PtSi in contact with Si(001), with Cl segregation by r²SCAN with HSE06 band edges (remark: this method failed its lab check) → electron barrier 0.81 eV, hole barrier 0.31 eV